Fe2Ni (P-3m1) (-3% biaxial strain in the (11-20) plane, other dimensions held) was studied in PBEsol, where its density of states within about 0.2 eV of the Fermi energy equals 1.383 states/eV per atom, its average band velocity magnitude at E_F equals 2.615 10⁵ m/s, its largest atomic spin magnetic moment equals 2.097 μ_B and its mean in-plane normal stress in the tension-positive convention equals -13.93 GPa. MgHf2B6 (P6/mmm, No. 191) was studied in vdW-DF-cx, where its density of states within about 0.2 eV of the Fermi energy equals 0.162 states/eV per atom. Within LDA, HgPbSe (P3m1, No. 156) (same cell size and shape as HgSnSe) is found to have a density of states within about 0.2 eV of the Fermi energy of 0.198 states/eV per atom and an average band velocity magnitude at E_F of 7.367 10⁵ m/s. NiIr2Si2 (P-3m1, No. 164) was studied in optB88-vdW, where its density of states within about 0.2 eV of the Fermi energy equals 0.571 states/eV per atom. Within HSE06, IrPtCo3Al5 (P4mm, No. 99) (remark: doubtful) is found to have a density of states within about 0.2 eV of the Fermi energy of 0.116 states/eV per atom. ordered Sn0.5Ge0.125Si0.375 (P3m1, No. 156) was studied in PBEsol, where its density of states within about 0.2 eV of the Fermi energy equals 0.284 states/eV per atom. Within rMS-RPBEl, FeGaIn (Pmmm, No. 47) (same cell size and shape as FeGaAl) is found to have a density of states within about 0.2 eV of the Fermi energy of 0.622 states/eV per atom, an average band velocity magnitude at E_F of 4.461 10⁵ m/s, a spin polarization ratio near the Fermi energy of -21.91 % and a largest atomic spin magnetic moment of 0.961 μ_B. TiVO3 (Pm-3m, No. 221) was studied in v2-sregTM (remark: not the ground state), where its density of states within about 0.2 eV of the Fermi energy equals 0.446 states/eV per atom, its spin polarization ratio near the Fermi energy equals 48.78 % and its largest atomic spin magnetic moment equals 1.530 μ_B. Zr3ReAl3Si2 (P-62m, No. 189) was studied in r²SCAN+SOC, where its density of states within about 0.2 eV of the Fermi energy equals 0.508 states/eV per atom. Pd3Ni3Cd2 (Pmmm) was studied in r²SCAN+rVV10, where its density of states within about 0.2 eV of the Fermi energy equals 0.749 states/eV per atom, its spin polarization ratio near the Fermi energy equals -57.94 % and its largest atomic spin magnetic moment equals 0.754 μ_B. Ru3CoNiGa5 (P4mm, No. 99) (at 8 GPa) was studied in r2SCAN, where its density of states within about 0.2 eV of the Fermi energy equals 0.506 states/eV per atom. Within revTPSS, In2AlNAs2 (P-3m1) is found to have a density of states within about 0.2 eV of the Fermi energy of 0.342 states/eV per atom. Nb7Mo (P4/mmm) (+1.5% biaxial strain in the (110) plane, other dimensions held) was studied in vdW-DF-C09, where its density of states within about 0.2 eV of the Fermi energy equals 1.356 states/eV per atom. Within PBEsol, IrCu2Ni (I4/mmm, No. 139) (-0.8% biaxial strain parallel to (100)) is found to have a density of states within about 0.2 eV of the Fermi energy of 1.546 states/eV per atom, an average band velocity magnitude at E_F of 1.838 10⁵ m/s, a spin polarization ratio near the Fermi energy of -33.40 %, a largest atomic spin magnetic moment of 0.372 μ_B, a strain energy of 0.746 meV per atom and a mean in-plane normal stress in the tension-positive convention of -1.245 GPa. Within r2SCAN, Ta2C (I4/mcm, No. 140) (same cell size and shape as Mn2C) is found to have a density of states within about 0.2 eV of the Fermi energy of 0.293 states/eV per atom. Cu3Se2 (R32) (+3.6% biaxial strain in the (0001) plane) was studied in PBEsol, where its density of states within about 0.2 eV of the Fermi energy equals 0.598 states/eV per atom, its strain energy equals 12.49 meV per atom and its mean in-plane normal stress in the tension-positive convention equals 3.597 GPa. Within r2SCAN, Ta2WGe2 (P4/mbm, No. 127) (-3% biaxial strain parallel to (001)) is found to have a density of states within about 0.2 eV of the Fermi energy of 0.493 states/eV per atom, a strain energy of 33.49 meV per atom and a mean in-plane normal stress in the tension-positive convention of -11.11 GPa. Sc5Sb4Se (I4/m, No. 87) (under uniaxial strain of +1.5% in the [100] direction) was studied in LAK, where its density of states within about 0.2 eV of the Fermi energy equals 0.256 states/eV per atom. Within rev-vdW-DF2, CaNiSi2 (P6_3/mmc, No. 194) (under uniaxial strain of +2% in the [0001] direction) is found to have a density of states within about 0.2 eV of the Fermi energy of 0.312 states/eV per atom. Ru2NiPtSi2 (P4/mmm) was studied in LAK, where its density of states within about 0.2 eV of the Fermi energy equals 0.712 states/eV per atom. Y2O (I4_1/amd, No. 141) was studied in HSE06, where its density of states within about 0.2 eV of the Fermi energy equals 0.414 states/eV per atom. Within PBEsol, Ni2Cu7 (P-31m, No. 162) is found to have a density of states within about 0.2 eV of the Fermi energy of 0.522 states/eV per atom, a G_Hill of 70.09 GPa, a Hill-averaged Young's modulus of 186.5 GPa, an elastic stiffness constant C11 of 306.1 GPa, an elastic stiffness constant C12 of 136.6 GPa and an elastic stiffness constant C13 of 110.7 GPa. Ta5AgIn4 (P4/mmm, No. 123) (at 16 GPa) was studied in MGGAC, where its density of states within about 0.2 eV of the Fermi energy equals 0.491 states/eV per atom. Within r²SCAN-L, Ta5Cr4 (I4/mmm, No. 139) (-3% biaxial strain parallel to (110)) is found to have a density of states within about 0.2 eV of the Fermi energy of 0.791 states/eV per atom.